DFT results

VReN3 (Cmcm), (001) surface plane
functional: DFT (r2SCAN)
workfunction: 5.21 eV

Ta10Ge6Si (P-31m), (11-20) surface plane
functional: DFT (r2SCAN)
workfunction: 4.58 eV

TiTa2Au (P4/nmm), (001) surface
functional: DFT (r2SCAN)
workfunction: 4.49 eV

LiSn2Te3 (Immm), (010) surface plane
functional: r²SCAN+rVV10
workfunction: 4.71 eV

Sc2InGe2 (P4/mbm), (100) surface plane
functional: DFT (r2SCAN)
workfunction: 4.06 eV

Mo3ON (P-3m1), (10-13) surface plane
functional: DFT (r2SCAN)
workfunction: 4.92 eV

ordered Ta0.5Nb0.5Re (Fm-3m), (211) surface plane
functional: DFT (PBEsol)
workfunction: 4.16 eV

NbRuSb half-Heusler, (110) surface plane
functional: DFT (r2SCAN)
workfunction: 4.17 eV

ThNi2Ir3 (P6/mmm), (20-21) surface plane, no spin
functional: DFT (r2SCAN)
workfunction: 4.19 eV

W4B3 (C2/m), (111) surface plane
functional: DFT (r2SCAN)
workfunction: 5.05 eV

LaPbGe (Cmcm), (150) surface plane
functional: DFT (r2SCAN)
workfunction: 3.45 eV

Ru7IrO16 (Immm), (100) surface plane
functional: DFT (r2SCAN)
workfunction: 5.66 eV

ThSiTe (I4/mmm), (001) surface plane
functional: r²SCAN+rVV10
workfunction: 5.10 eV

famatinite Cu3SbS4, (102) surface plane
functional: DFT (r2SCAN)
workfunction: 5.38 eV

Heusler Ni2NbSn, (111) surface plane, no spin
functional: DFT (r2SCAN)
workfunction: 4.82 eV

Hf2AlN MAX phase (P63/mmc), (10-10) surface
functional: DFT (r2SCAN)
workfunction: 3.75 eV

B1 CrN, (100) surface plane
functional: DFT (r2SCAN)
workfunction: 3.57 eV

ordered HfGa0.5Al0.5 (C2/m), (112) surface plane
functional: DFT (r2SCAN)
workfunction: 4.54 eV

Fe2Co (P-3m1), (12-32) surface
functional: DFT (r2SCAN)
workfunction: 4.21 eV

ZnGaAsTe (P-3m1), (0001) surface plane
functional: r²SCAN+rVV10
workfunction: 5.85 eV

Y5Os4Ge10 (P4/mbm), (310) surface plane
functional: DFT (r2SCAN)
workfunction: 4.37 eV

TiFeGe2 (Pbam), (001) surface plane
functional: DFT (r2SCAN)
workfunction: 4.96 eV

ScTaN2 (P63/mmc), (10-11) surface plane
functional: DFT (r2SCAN)
workfunction: 3.45 eV

LiHf2ZrSe6 (P-31m), (0001) surface plane
functional: DFT (r2SCAN)
workfunction: 3.57 eV

Ni13Pd2 (P-1), (01-1) surface plane
functional: DFT (r2SCAN)
workfunction: 4.58 eV

V3O (C2/m), (010) surface plane
functional: DFT (PBEsol)
workfunction: 4.26 eV

Mn2Co8Ir10B (P63/mmc), (0001) surface plane
functional: DFT (r2SCAN)
workfunction: 4.99 eV

La2BC (C2/m), (201) surface
functional: DFT (r2SCAN)
workfunction: 2.59 eV

half-Heusler YPdSb, (100) surface plane
functional: r²SCAN+rVV10
workfunction: 3.56 eV

YCoSi2 (P63/mmc), (11-24) surface plane, no spin
functional: DFT (r2SCAN)
workfunction: 3.97 eV

TaNi (Pmma), (001) surface
functional: DFT (r2SCAN)
workfunction: 5.05 eV

Pt8Cu4Pb (I4/mmm), (001) surface plane
functional: DFT (r2SCAN)
workfunction: 4.96 eV